DFT results

Crystal; Space group; System; measured; Theory; Remark; Result
MgCdZnS3; P6_3mc; -; -; GLLB-SC; -; hole mass (harmonic mean over directions) 0.737 m_e
CsO2Cl; Cmcm; biaxially strained by +3% in the (100) plane; -; mTASK; -; hole mass (harmonic mean over directions) 3.127 m_e
BaTl2Se2O8; R-3m; -; -; HSE06; doubtful; hole mass (harmonic mean over directions) 2.720 m_e
C12H16CdN2Se8; C2/m; -; -; r2SCAN+D3(BJ); doubtful; hole mass (harmonic mean over directions) 1.723 m_e
LaFCl2; R3m; -; -; HSE06+D3; -; hole mass (harmonic mean over directions) 1.236 m_e
PbS; P63mc; +2% biaxial strain in the (0001) plane, other dimensions held; unstrained PbS (Fm-3m): hole mass 0.1 m_e; rev-vdW-DF2; doubtful: the gap is so narrow that the bands may be inverted; hole mass (harmonic mean over directions) 0.380 m_e
AgPO3; R-3; -; -; HSE06; doubtful; hole mass (harmonic mean over directions) 1.354 m_e
C8H26Al2N4; P-1; +2% equibiaxial strain in (001), other strain components zero; -; r2SCAN+D3(BJ); -; "hole mass (harmonic mean over directions) 3.164 m_e; energy relative to the unstrained cell 0.381 meV/atom; mean in-plane stress, positive in tension 0.395 GPa"
C20H10N2; P-1; 1.5 GPa; -; LDA; -; hole mass (harmonic mean over directions) 2.565 m_e
trigonal elemental selenium; P3_121; applied [11-20]–[0001] shear of +4.5%; unstrained Se (trigonal, P3121): hole mass 1.4 m_e (density-of-states); rev-vdW-DF2; doubtful: it relaxed to a cell whose proportions differ from the given one's by over 8%; "hole mass (harmonic mean over directions) 0.193 m_e; median energy of the optical transitions 2.271 eV; energy relative to the unstrained cell 5.375 meV/atom; shear stress 1.508 GPa"
C22H25Br2NO2S2Si; P-1; -; -; PBEsol; -; hole mass (harmonic mean over directions) 3.595 m_e
chalcopyrite cadmium silicon diarsenide; I-42d; uniaxial strain ∥ [001]: +2%, transverse dimensions constant; -; PBEsol; -; "hole mass (harmonic mean over directions) 0.092 m_e; energy relative to the unstrained cell 2.447 meV/atom; uniaxial stress, positive in tension 1.725 GPa"
Cs2LaYO4; P2/m; -; -; PBEsol; -; "hole mass (harmonic mean over directions) 1.023 m_e; median energy of the optical transitions 8.488 eV"
Cs2TlCl5; I4mm; -; -; r2SCAN; -; hole mass (harmonic mean over directions) 2.295 m_e
In3GaAl3P7; R3m; -; -; SCAN; -; hole mass (harmonic mean over directions) 0.311 m_e
VNbO5; P4/nmm; -; -; r2SCAN+D3(BJ); -; hole mass (harmonic mean over directions) 2.266 m_e